At the rev-vdW-DF2 level, the reaction AlH3(N(CH3)3)* → AlH3* + N(CH3)3* on Al/Ni-terminated NiAl(110) precovered with 3.2 CH2CHCH2 per nm² (A = 0.94 nm²) (remark: this method missed its lab check on clean surfaces' barriers; only an estimate, as no saddle converged; the clean surface's value is doubtful) shows a coverage-induced shift of the transition-state energy from its clean-surface value, both relative to the gas phase of 0.07 eV.
At the r2SCAN+rVV10//rev-vdW-DF2 level, the reaction MoH2Cp2* → MoH2(Cp)* + (Cp)* on Mo(110) precovered with 11.4 O per nm² (A = 1.75 nm²) (remark: the same calculation in rev-vdW-DF2 missed its lab check on clean surfaces' barriers; the layer has a lower arrangement that the search missed; the barrier may be far too high, as the path may not begin at the reactant's lowest pose; the clean surface was searched harder than the layer; it binds differently on the clean surface) shows a coverage-induced shift of the transition-state energy from its clean-surface value, both relative to the gas phase of 4.38 eV.
At the RPBE//rev-vdW-DF2 level, the reaction Ir(MeCp)(cod)* → Ir(cod)* + (MeCp)* on Ir(111) precovered with 0.6 (MeCp) per nm² (1.61 nm² cell, cod: 1,5-cyclooctadiene) (remark: the saddle is mainly another motion than the bond's breaking; it binds differently on the clean surface; the clean surface's value is doubtful) shows a coverage-induced shift of the transition-state energy from its clean-surface value, both relative to the gas phase of 0.57 eV.
According to RPBE//rev-vdW-DF2, the reaction Ru(C2H5)Cp(CO)2* + O* → Ru(CH3CH)Cp(CO)2* + OH* on Ru(0001) precovered with 7.5 O per nm² (A = 1.59 nm²) (remark: the clean surface's cell may differ in width) has a coverage-induced shift of the transition-state energy from its clean-surface value, both relative to the gas phase of 1.76 eV.
According to optB88-vdW//rev-vdW-DF2, the reaction Al(CH3)2Cl* → Al(CH3)2* + Cl* on Al-terminated θ-CuAl2(001) precovered with 2.2 acac per nm² (1.83 nm² cell, acac: acetylacetonate) (remark: the same calculation in rev-vdW-DF2 missed its lab check on clean surfaces' barriers; the layer has a lower arrangement that the search missed; the saddle has no imaginary mode on a rigid slab; the surface itself rearranges; it binds differently on the clean surface; the clean surface's cell may differ in width) has a coverage-induced shift of the transition-state energy from its clean-surface value, both relative to the gas phase of -0.01 eV.
At the r2SCAN+rVV10//rev-vdW-DF2 level, the reaction MoF6* → MoF5* + F* on Si-terminated tetragonal MoSi2(112) precovered with 16.9 Si per nm² (1.24 nm² cell) (remark: the same calculation in rev-vdW-DF2 missed its lab check on clean surfaces' barriers; the layer has a lower arrangement that the search missed; the surface itself rearranges; counts from the reactant's rearranged layer; only an estimate, as no saddle converged; the clean surface's value is doubtful; further bonds break past the saddle) shows a coverage-induced shift of the transition-state energy from its clean-surface value, both relative to the gas phase of -0.08 eV.
At the RPBE//rev-vdW-DF2 level, the reaction HCOOH* → CHOH* + O* on Rh(111) precovered with 6.0 CO per nm² (1.01 nm² cell) (remark: the clean surface's value is doubtful) shows a coverage-induced shift of the transition-state energy from its clean-surface value, both relative to the gas phase of 0.19 eV.
According to RPBE//rev-vdW-DF2, the reaction H2* → 2 H* on Si-terminated CoSi2(111) precovered with 8.1 Cl per nm² (A = 1.12 nm²) (remark: the surface itself rearranges; the clean surface was searched harder than the layer; DFT didn't follow the whole path; the clean surface's value is doubtful) has a coverage-induced shift of the transition-state energy from its clean-surface value, both relative to the gas phase of 0.71 eV.